Relaxed structures from a DFT study of these cases:
- a Zn vacancy with added 2 H near the interface of amorphous Al2O3 on ZnO(11-20)
- a Zn vacancy near the interface of amorphous Al2O3 on ZnO(11-20)

They can include metastable forms and reference structures, such as a clean host or a free molecule. Learned potentials proposed many of the starting structures, and made any amorphous part.

A periodic cell (Al50H2O139Zn63, charge +3, net moment 1 μB), relaxed in r2SCAN:
254
Lattice="11.2082 0 0 0 10.4233 0 0 0 24.4161" pbc="T T T"
Zn 7.542 2.565 0.323
O 3.933 7.156 0.523
O 9.594 1.747 0.589
Zn 3.813 5.157 0.62
O 7.545 10.052 0.628
Zn 9.537 10.197 0.593
Zn 1.851 2.613 0.8
O 1.861 4.618 0.767
O 9.452 7.262 0.844
Zn 1.983 7.913 0.768
Zn 7.628 7.94 0.839
O 1.987 9.809 0.831
Zn 3.731 0.074 0.933
O 3.771 2.079 0.859
O 7.604 4.473 0.87
Zn 9.332 5.24 0.926
O 6.683 2.059 2.229
Zn 6.696 0.105 2.336
Zn 10.317 2.517 2.259
O 4.718 4.649 2.299
Zn 6.602 5.213 2.306
Zn 4.799 7.797 2.258
O 10.352 9.771 2.349
O 1.001 1.959 2.385
Zn 4.846 2.679 2.416
O 10.395 4.514 2.376
O 1.107 7.182 2.426
O 6.661 7.188 2.363
Zn 10.463 7.813 2.432
O 4.848 9.785 2.352
Zn 1.005 10.397 2.36
Zn 1.021 5.232 2.468
O 9.433 1.955 3.92
Zn 7.577 2.605 3.879
O 7.56 4.587 3.925
O 3.887 7.217 3.924
O 7.561 9.783 3.947
Zn 3.871 10.402 3.938
O 3.869 1.961 3.97
Zn 1.988 2.565 3.97
O 2 4.543 3.999
Zn 3.834 5.241 3.952
Zn 9.442 5.162 3.99
O 9.457 7.138 3.987
Zn 2.019 7.846 4.015
Zn 7.6 7.802 3.979
O 1.993 9.815 4.007
Zn 9.429 10.403 3.955
O 6.658 1.957 5.522
Zn 10.377 2.554 5.536
O 1.044 1.938 5.583
Zn 4.815 2.633 5.558
O 10.4 4.533 5.58
O 4.785 4.6 5.556
Zn 1.049 5.179 5.598
Zn 6.663 5.192 5.56
O 1.066 7.156 5.598
O 6.675 7.165 5.601
Zn 4.818 7.783 5.565
Zn 10.393 7.763 5.596
O 10.333 9.743 5.589
O 4.805 9.767 5.591
Zn 0.968 10.388 5.579
Zn 6.677 10.406 5.591
Zn 3.664 0.072 6.917
O 9.448 1.891 7.149
O 7.608 4.506 7.137
O 3.873 1.943 7.175
Zn 7.592 2.53 7.152
Zn 1.988 2.603 7.163
O 2.025 4.562 7.193
Zn 9.467 5.145 7.205
Zn 3.882 5.218 7.2
O 9.456 7.123 7.207
O 3.922 7.226 7.241
Zn 2.016 7.745 7.205
Zn 7.595 7.761 7.229
O 1.965 9.725 7.181
Zn 9.412 10.339 7.233
O 7.508 9.74 7.258
Zn 10.425 2.495 8.726
O 4.843 4.527 8.747
O 6.686 1.84 8.785
O 1.083 1.885 8.758
Zn 4.845 2.523 8.779
O 10.409 4.465 8.792
Zn 1.054 5.134 8.812
Zn 6.691 5.134 8.754
O 1.081 7.096 8.8
Zn 10.443 7.749 8.783
O 10.404 9.717 8.813
Zn 1.096 10.327 8.841
O 6.709 7.107 8.882
Zn 4.816 7.675 8.919
Zn 6.698 10.3 8.963
O 4.983 9.531 9.733
Zn 2.052 2.54 10.286
Zn 7.698 2.49 10.32
O 7.658 4.458 10.317
O 9.545 1.817 10.374
Zn 3.857 4.878 10.431
Zn 9.537 5.055 10.448
O 3.85 6.877 10.413
O 9.58 7.037 10.411
Zn 2.097 7.721 10.351
Zn 7.725 7.69 10.444
O 1.866 9.604 10.427
O 3.932 2.386 10.455
O 1.906 4.534 10.451
O 7.744 9.64 10.463
Zn 9.56 10.253 10.503
O 4.978 9.465 11.238
Zn 10.511 2.426 11.915
Zn 5.043 2.583 11.925
Zn 4.927 7.51 11.889
Zn 0.965 10.267 11.915
O 1.217 1.786 11.972
O 6.808 1.788 12.034
Zn 6.847 5.088 12.002
Zn 10.47 7.607 12.049
O 10.517 4.37 12.077
Zn 6.694 10.169 12.071
O 4.951 4.589 12.168
Zn 1.124 5.2 12.153
O 6.792 7.072 12.238
O 1.24 7.235 12.229
H 3.438 9.598 12.182
O 10.399 9.585 12.231
O 8.033 4.119 13.136
O 2.939 9.522 13.055
O 2.49 4.234 13.239
O 9.255 6.542 13.233
Al 2.007 2.565 13.334
O 7.951 9.35 13.348
O 9.353 1.546 13.412
Al 7.787 2.43 13.408
O 3.829 6.841 13.407
Al 2.368 7.789 13.487
O 3.677 1.827 13.621
Al 9.675 4.845 13.649
Al 7.875 7.593 13.587
Al 3.988 5.068 13.669
Al 9.601 9.984 13.915
H 4.153 2.546 14.188
Al 3.812 0.123 14.313
O 0.289 5.552 14.337
O 5.454 10.102 14.312
O 0.667 2.891 14.366
O 11.195 0.313 14.569
O 6.833 1.945 14.794
Al 10.449 1.989 14.833
O 4.812 3.918 14.797
O 10.031 8.399 14.812
O 1.461 8.209 14.975
O 9.573 3.711 15.066
Al 0.015 7.1 15.094
Al 6.853 0.182 15.285
O 7.597 7.368 15.348
Al 1.309 4.329 15.371
O 8.63 10.404 15.549
O 2.631 0.263 15.642
O 2.873 5.508 15.58
Al 1.003 9.865 15.698
Al 6.193 3.148 15.944
O 2.435 3.005 16.113
O 6.775 4.852 16.215
Al 3.8 4.083 16.337
O 5.01 7.698 16.303
Al 9.072 7.872 16.262
Al 6.39 6.573 16.408
O 10.209 1.844 16.597
O 10.392 6.727 16.604
Al 9.97 3.592 16.793
O 4.712 2.581 16.928
O 0.329 4.425 16.864
O 6.333 0.025 16.976
Al 3.178 1.543 17.006
Al 3.505 6.716 16.96
Al 9.509 0.239 17.111
O 11.174 9.772 17.198
O 7.307 2.739 17.327
O 4.513 5.312 17.498
Al 5.058 9.11 17.649
O 1.793 6.781 17.673
O 8.79 8.803 17.708
O 3.929 0.037 17.873
Al 7.399 4.579 17.897
Al 0.21 5.923 17.971
O 7.218 6.583 17.996
O 9.167 4.447 18.136
Al 7.013 1.231 18.182
O 3.925 7.859 18.405
O 2.138 1.544 18.515
O 8.676 0.758 18.609
O 2.794 4.105 18.938
Al 7.635 8.089 18.875
Al 11.13 9.037 18.861
Al 4.502 4.502 19.099
O 10.734 7.308 19.109
Al 2.392 7.61 19.132
O 6.191 9.123 19.128
Al 1.319 3.035 19.154
O 6.256 4.162 19.222
Al 2.848 0.092 19.258
O 1.66 9.198 19.306
O 10.854 2.385 19.352
O 0.389 4.746 19.382
Al 9.969 3.957 19.726
O 6.293 1.466 19.885
Al 9.68 1.267 20.097
O 10.404 9.959 20.184
O 8.65 2.79 20.332
Al 6.967 3.123 20.503
O 2.185 6.617 20.486
O 8.186 7.726 20.502
Al 5.758 10.254 20.457
Al 9.837 6.963 20.62
Al 2.337 4.787 20.72
O 3.951 10.278 20.681
O 4.199 4.723 20.835
O 1.726 3.044 20.926
O 9.498 5.241 20.892
O 6.889 4.379 21.793
O 11.038 7.641 21.77
O 6.662 9.643 21.848
O 1.386 0.147 22.032
O 10.119 1.169 21.981
Al 10.875 9.92 21.961
Al 5.304 5.077 22.139
Al 1.61 7.096 22.143
Al 7.113 7.777 22.123
Al 1.644 1.948 22.241
O 5.469 6.838 22.155
O 1.845 5.28 22.398
Al 3.148 10.101 22.355
Al 8.648 4.943 22.452
O 2.937 8.263 22.544
O 3.308 1.567 22.736
O 8.462 6.759 22.806
O 8.761 3.322 23.136
Al 10.105 2.264 23.377
Al 4.58 7.91 23.416
O 10.144 9.218 23.446
O 0.659 2.72 23.537
O 4.664 4.165 23.541
O 10.302 5.298 23.604
Al 10.213 7.362 23.555
O 4.518 9.797 23.593
Al 6.359 10.144 23.62
O 6.132 1.555 23.653
Al 4.562 2.387 23.691
Al 0.848 5.104 23.796
O 6.397 8.239 23.822
O 0.857 6.994 23.923

A periodic cell (Al50H2O139Zn63, charge +3, net moment 1 μB), relaxed in r2SCAN:
254
Lattice="11.2082 0 0 0 10.4233 0 0 0 24.4161" pbc="T T T"
Zn 7.518 2.647 0.295
O 3.922 7.155 0.523
O 9.606 1.762 0.591
Zn 3.801 5.157 0.614
O 7.544 10.055 0.606
Zn 9.53 10.214 0.591
O 7.564 4.579 0.697
Zn 1.851 2.616 0.789
O 1.847 4.616 0.758
O 9.451 7.28 0.849
Zn 1.97 7.907 0.755
Zn 7.622 7.946 0.818
O 1.984 9.805 0.814
Zn 3.728 0.07 0.924
O 3.766 2.076 0.858
Zn 9.309 5.268 0.957
O 6.705 2.085 2.193
Zn 6.626 5.193 2.245
Zn 4.81 7.792 2.24
Zn 6.705 0.127 2.306
Zn 10.326 2.531 2.254
O 4.728 4.651 2.284
O 6.67 7.178 2.346
O 4.863 9.782 2.332
O 10.357 9.78 2.341
Zn 1.008 10.402 2.339
O 1.009 1.962 2.38
Zn 4.859 2.684 2.392
O 10.395 4.521 2.383
O 1.108 7.186 2.429
Zn 10.468 7.823 2.429
Zn 1.022 5.234 2.461
O 9.447 1.961 3.921
Zn 2.009 2.574 3.949
Zn 7.598 2.626 3.853
O 7.567 4.597 3.907
Zn 3.858 5.243 3.939
O 3.898 7.219 3.914
O 7.566 9.786 3.917
Zn 3.886 10.404 3.908
Zn 9.43 10.411 3.937
O 3.891 1.964 3.958
O 2.021 4.552 3.993
Zn 9.444 5.173 3.993
O 9.464 7.152 3.991
Zn 2.03 7.849 4.007
Zn 7.604 7.801 3.955
O 2.01 9.819 3.987
O 6.683 1.964 5.511
Zn 4.844 2.645 5.529
Zn 10.406 2.57 5.52
Zn 6.688 5.199 5.54
Zn 4.827 7.785 5.546
Zn 0.981 10.4 5.543
O 1.074 1.949 5.574
O 10.425 4.544 5.583
O 4.804 4.609 5.559
Zn 1.07 5.198 5.585
O 1.084 7.173 5.607
O 6.683 7.174 5.594
Zn 10.409 7.774 5.588
O 4.818 9.769 5.572
O 10.351 9.754 5.565
Zn 6.688 10.413 5.555
Zn 3.656 0.089 6.862
Zn 2.011 2.646 7.139
Zn 7.638 2.553 7.118
O 7.638 4.524 7.133
O 9.489 1.911 7.15
O 3.893 1.954 7.159
O 2.047 4.599 7.196
Zn 3.908 5.214 7.199
Zn 9.507 5.15 7.21
O 9.474 7.127 7.203
O 3.927 7.228 7.239
Zn 2.014 7.76 7.222
Zn 7.62 7.757 7.208
O 1.969 9.741 7.161
O 7.543 9.737 7.206
Zn 9.44 10.359 7.2
O 1.108 1.966 8.743
Zn 4.92 2.462 8.722
Zn 10.434 2.534 8.74
O 6.762 1.859 8.786
O 4.882 4.516 8.757
O 10.452 4.502 8.819
Zn 1.105 5.144 8.839
Zn 6.74 5.134 8.753
O 1.096 7.12 8.839
Zn 4.868 7.7 8.845
Zn 10.436 7.751 8.785
O 10.403 9.719 8.78
Zn 1.047 10.408 8.765
O 6.724 7.113 8.886
Zn 6.86 10.332 8.925
O 5.138 9.517 9.704
Zn 2.074 2.413 10.327
Zn 7.756 2.509 10.347
O 7.683 4.473 10.328
O 9.596 1.819 10.389
O 2.062 4.575 10.448
H 3.33 6.273 10.371
O 9.595 7.052 10.429
O 3.744 7.152 10.414
Zn 1.873 7.976 10.404
O 7.859 9.643 10.424
O 1.805 9.827 10.391
O 4.005 2.335 10.454
Zn 4.005 4.385 10.482
Zn 9.566 5.071 10.482
Zn 7.74 7.692 10.462
Zn 9.702 10.243 10.545
O 5.145 9.48 11.148
O 1.265 1.81 12.026
O 6.863 1.771 12.045
Zn 5.041 2.387 12.043
Zn 10.555 2.404 11.952
Zn 6.86 5.087 12.016
Zn 4.873 7.682 12.024
Zn 6.841 10.185 12.034
O 10.563 4.364 12.085
Zn 1.162 5.194 12.14
Zn 10.457 7.622 12.098
Zn 1.192 10.232 12.139
O 4.983 4.496 12.188
O 6.737 7.075 12.236
O 1.234 7.221 12.238
O 10.509 9.595 12.265
O 8.065 4.108 13.121
O 2.496 4.227 13.246
O 9.228 6.512 13.213
O 2.787 9.479 13.181
O 8.019 9.297 13.284
O 9.368 1.532 13.426
Al 7.817 2.433 13.443
Al 2.014 2.566 13.422
O 3.798 6.811 13.397
Al 2.338 7.811 13.54
O 3.696 1.798 13.633
Al 7.86 7.564 13.584
Al 9.704 4.833 13.669
Al 4.001 5.045 13.654
Al 9.625 9.954 13.927
H 4.153 2.473 14.242
Al 3.762 0.017 14.275
O 5.447 10.087 14.298
O 0.633 2.898 14.39
O 0.247 5.538 14.379
O 11.193 0.292 14.619
O 6.8 1.966 14.794
O 4.808 3.96 14.829
O 10.002 8.358 14.836
Al 10.438 1.966 14.867
O 9.544 3.692 15.092
O 1.434 8.145 15.078
Al 11.203 7.077 15.165
Al 6.808 0.205 15.301
O 7.549 7.352 15.338
Al 1.274 4.327 15.418
O 8.589 10.396 15.524
O 2.812 5.507 15.629
O 2.637 0.261 15.678
Al 1.018 9.84 15.735
Al 6.177 3.168 15.963
O 2.435 2.991 16.069
O 6.777 4.858 16.23
O 4.97 7.711 16.302
Al 9.019 7.827 16.272
Al 3.774 4.098 16.354
Al 6.337 6.567 16.418
O 10.171 1.817 16.621
O 10.332 6.683 16.644
Al 9.93 3.564 16.828
O 4.696 2.603 16.949
O 0.305 4.386 16.921
O 6.304 0.045 16.987
Al 3.174 1.533 17.001
Al 3.455 6.724 16.971
Al 9.467 0.198 17.11
O 11.146 9.749 17.214
O 7.303 2.748 17.335
O 4.511 5.34 17.497
O 1.746 6.779 17.709
O 8.747 8.808 17.689
Al 5.028 9.116 17.656
O 3.924 0.053 17.906
Al 7.388 4.596 17.914
Al 0.169 5.913 18.015
O 7.2 6.595 17.991
Al 6.992 1.244 18.195
O 9.154 4.451 18.171
O 3.888 7.87 18.404
O 2.107 1.544 18.495
O 8.648 0.747 18.616
O 2.773 4.108 18.897
Al 7.608 8.099 18.877
Al 11.109 9.027 18.877
Al 1.297 3.032 19.136
Al 4.482 4.505 19.093
O 10.687 7.303 19.135
Al 2.368 7.621 19.148
O 6.163 9.127 19.13
O 6.24 4.17 19.23
Al 2.82 0.106 19.269
O 1.635 9.206 19.322
O 10.828 2.394 19.354
O 0.382 4.751 19.437
Al 9.949 3.958 19.765
O 6.267 1.477 19.892
Al 9.66 1.262 20.095
O 10.377 9.956 20.189
O 8.628 2.78 20.349
Al 6.946 3.132 20.518
O 2.172 6.627 20.498
O 8.15 7.728 20.501
Al 5.73 10.262 20.457
Al 2.289 4.791 20.699
Al 9.793 6.959 20.656
O 3.926 10.282 20.69
O 4.163 4.728 20.823
O 1.73 3.027 20.901
O 9.463 5.233 20.93
O 6.861 4.387 21.806
O 11.019 7.651 21.777
O 6.645 9.652 21.842
O 1.37 0.149 22.027
O 10.12 1.172 21.978
Al 10.864 9.917 21.961
Al 5.269 5.082 22.13
O 5.446 6.843 22.149
Al 7.091 7.786 22.12
Al 1.628 1.951 22.229
Al 1.585 7.088 22.153
O 1.796 5.267 22.383
Al 3.124 10.099 22.362
Al 8.615 4.951 22.514
O 2.909 8.26 22.56
O 3.282 1.565 22.744
O 8.466 6.794 22.799
O 8.72 3.271 23.106
Al 10.101 2.257 23.375
Al 4.564 7.913 23.414
O 0.647 2.744 23.521
O 4.622 4.165 23.526
O 10.146 9.231 23.455
O 6.114 1.565 23.645
O 10.261 5.271 23.612
Al 10.2 7.376 23.561
O 4.505 9.799 23.585
Al 6.347 10.156 23.609
Al 4.543 2.389 23.681
Al 0.811 5.072 23.787
O 6.378 8.245 23.815
O 0.829 6.972 23.929

A periodic cell (Al50H2O139Zn63, charge +2, net moment 2 μB), relaxed in r2SCAN:
254
Lattice="11.2082 0 0 0 10.4233 0 0 0 24.4161" pbc="T T T"
Zn 7.544 2.593 0.302
O 3.94 7.167 0.518
O 9.646 1.759 0.586
Zn 3.828 5.167 0.606
O 7.565 10.063 0.595
Zn 9.561 10.209 0.584
O 3.792 2.086 0.848
Zn 1.876 2.62 0.796
O 1.875 4.616 0.755
O 9.469 7.267 0.842
Zn 1.983 7.91 0.755
Zn 7.644 7.946 0.814
O 2.002 9.806 0.839
Zn 3.745 0.077 0.921
O 7.606 4.498 0.855
Zn 9.342 5.244 0.93
O 6.716 2.078 2.213
Zn 6.723 0.119 2.306
Zn 10.347 2.53 2.262
O 4.734 4.664 2.288
Zn 6.62 5.237 2.3
Zn 4.815 7.82 2.253
O 4.87 9.809 2.344
O 10.376 9.786 2.343
O 1.034 1.972 2.388
Zn 4.873 2.692 2.401
O 10.415 4.529 2.38
O 1.125 7.195 2.433
O 6.681 7.212 2.354
Zn 10.479 7.828 2.429
Zn 1.031 10.407 2.37
Zn 1.045 5.244 2.458
O 9.471 1.98 3.932
Zn 7.611 2.629 3.865
O 7.585 4.612 3.92
O 3.913 7.229 3.918
O 7.608 9.807 3.909
Zn 3.906 0.002 3.962
Zn 9.477 0.001 3.964
O 3.903 1.987 3.955
Zn 2.022 2.587 3.981
O 2.021 4.569 4.003
Zn 9.469 5.185 3.999
Zn 3.863 5.253 3.954
O 9.484 7.165 3.997
Zn 7.623 7.827 3.97
Zn 2.045 7.856 4.026
O 2.031 9.825 3.998
Zn 6.705 0.007 5.544
O 6.704 1.988 5.511
Zn 10.426 2.58 5.549
O 1.09 1.971 5.602
Zn 4.839 2.628 5.567
O 4.814 4.61 5.559
O 10.427 4.561 5.59
Zn 1.082 5.202 5.617
Zn 6.684 5.223 5.553
O 1.102 7.182 5.627
O 6.696 7.194 5.592
Zn 4.832 7.818 5.567
Zn 10.433 7.798 5.6
O 4.837 9.797 5.586
O 10.423 9.779 5.579
Zn 1.077 10.418 5.601
Zn 3.858 0.031 7.137
Zn 7.65 2.587 7.131
O 7.637 4.565 7.138
O 9.511 1.937 7.178
O 3.909 1.986 7.171
Zn 2.037 2.608 7.208
O 2.034 4.584 7.219
Zn 3.896 5.214 7.199
Zn 9.512 5.171 7.228
O 3.919 7.209 7.221
O 9.505 7.151 7.214
Zn 7.641 7.783 7.214
O 2.028 9.771 7.219
O 7.639 9.761 7.151
Zn 9.511 10.382 7.22
Zn 2.031 7.788 7.25
Zn 1.048 0.004 8.778
O 6.736 1.939 8.754
O 1.124 1.956 8.833
Zn 10.451 2.539 8.8
Zn 4.852 2.574 8.815
O 10.45 4.516 8.829
O 4.83 4.568 8.808
Zn 6.696 5.178 8.751
O 6.694 7.166 8.847
Zn 10.455 7.75 8.822
O 4.862 9.824 8.803
Zn 6.82 10.407 8.792
Zn 1.11 5.138 8.871
O 1.127 7.138 8.887
Zn 4.829 7.769 8.865
O 10.429 9.73 8.855
H 4.499 10.366 9.534
O 3.973 1.813 10.346
O 7.65 4.512 10.31
O 9.547 1.822 10.408
Zn 2.17 2.503 10.431
Zn 7.699 2.541 10.351
O 9.525 7.069 10.409
O 1.893 9.711 10.445
O 7.652 9.659 10.383
O 2.054 4.52 10.47
Zn 3.924 5.146 10.46
Zn 9.524 5.079 10.486
O 3.964 7.168 10.502
Zn 2.08 7.698 10.492
Zn 7.653 7.679 10.485
H 2.743 10.151 10.609
Zn 9.535 10.255 10.553
O 6.792 1.823 11.995
Zn 4.836 2.334 12.003
Zn 10.586 2.385 11.967
Zn 6.779 5.058 12.008
Zn 6.794 10.241 12.044
O 1.258 1.793 12.08
O 10.503 4.352 12.067
O 4.896 4.455 12.06
Zn 10.427 7.567 12.078
Zn 1.134 5.072 12.183
O 1.175 7.12 12.208
O 6.715 7.054 12.244
Zn 4.861 7.789 12.177
O 10.41 9.552 12.225
Zn 1.029 10.268 12.312
O 4.996 9.713 12.462
O 8.007 4.108 13.119
O 9.194 6.503 13.214
O 2.547 9.369 13.161
O 7.952 9.301 13.314
O 9.31 1.515 13.402
O 3.66 1.632 13.402
Al 7.753 2.421 13.39
O 2.453 4.197 13.357
O 3.721 6.743 13.411
Al 2.123 2.457 13.623
Al 4.022 4.985 13.561
Al 7.821 7.552 13.603
Al 2.244 7.697 13.557
Al 9.649 4.812 13.656
Al 9.56 9.921 13.939
Al 3.812 10.379 13.919
O 0.564 2.877 14.337
O 0.195 5.529 14.355
O 11.154 0.243 14.562
O 5.356 9.954 14.666
O 6.775 1.938 14.768
Al 10.393 1.943 14.83
O 4.917 4.194 14.841
O 9.91 8.325 14.869
O 9.512 3.683 15.086
O 1.355 8.079 15.088
Al 11.119 7.049 15.165
Al 1.279 4.328 15.318
O 7.488 7.312 15.347
Al 6.835 0.225 15.361
O 8.601 0.002 15.534
O 2.619 0.242 15.531
O 2.727 5.503 15.726
Al 1.041 9.818 15.668
O 2.495 2.94 15.801
Al 6.172 3.188 15.909
Al 3.781 4.108 16.25
O 6.882 4.826 16.236
O 4.951 7.676 16.315
Al 8.945 7.742 16.312
Al 6.277 6.481 16.434
O 10.202 1.803 16.6
O 10.291 6.617 16.655
Al 3.202 1.48 16.807
Al 9.982 3.553 16.79
O 4.68 2.628 16.881
O 0.367 4.349 16.893
O 6.356 0.024 17.042
Al 3.44 6.706 16.979
Al 9.505 0.182 17.097
O 11.172 9.742 17.188
O 7.295 2.709 17.315
O 4.58 5.345 17.446
Al 5.035 9.08 17.615
O 1.741 6.817 17.732
O 8.76 8.797 17.694
O 3.923 0.018 17.798
Al 7.441 4.532 17.892
Al 0.202 5.899 17.989
O 7.235 6.588 17.974
Al 7.039 1.23 18.203
O 9.201 4.402 18.157
O 2.15 1.571 18.36
O 3.91 7.85 18.428
O 8.698 0.739 18.614
O 2.798 4.134 18.839
Al 7.611 8.086 18.873
Al 11.136 9.033 18.852
Al 4.517 4.492 19.03
Al 1.341 3.027 19.066
O 10.715 7.309 19.12
O 6.16 9.097 19.134
Al 2.848 0.137 19.169
O 6.275 4.152 19.212
Al 2.383 7.649 19.156
O 1.658 9.242 19.313
O 10.879 2.377 19.36
O 0.418 4.744 19.419
Al 9.991 3.94 19.744
O 6.303 1.461 19.894
Al 9.696 1.256 20.085
O 10.411 9.948 20.194
O 8.662 2.775 20.338
Al 5.739 10.248 20.436
Al 6.975 3.117 20.499
O 2.184 6.635 20.492
O 8.17 7.72 20.503
Al 2.307 4.795 20.645
Al 9.823 6.961 20.623
O 3.929 10.312 20.639
O 1.791 3.011 20.844
O 4.188 4.727 20.771
O 9.493 5.233 20.895
O 6.878 4.377 21.786
O 11.03 7.613 21.78
O 6.646 9.643 21.833
O 1.385 0.168 22.046
O 10.13 1.175 21.985
Al 10.885 9.931 21.965
Al 5.279 5.079 22.089
O 5.458 6.839 22.145
Al 1.608 7.075 22.145
Al 7.104 7.775 22.111
Al 1.661 1.974 22.202
Al 3.144 10.111 22.322
O 1.827 5.248 22.355
Al 8.635 4.942 22.453
O 2.929 8.269 22.537
O 3.312 1.58 22.725
O 8.453 6.758 22.809
O 8.756 3.319 23.134
Al 10.117 2.281 23.367
Al 4.575 7.919 23.403
O 10.17 9.213 23.449
O 0.672 2.788 23.493
O 4.65 4.175 23.508
O 6.136 1.564 23.641
O 10.3 5.292 23.603
Al 10.231 7.349 23.55
O 4.516 9.807 23.57
Al 6.361 10.152 23.599
Al 4.567 2.397 23.671
Al 0.848 5.039 23.762
O 6.392 8.246 23.814
O 0.876 6.959 23.92
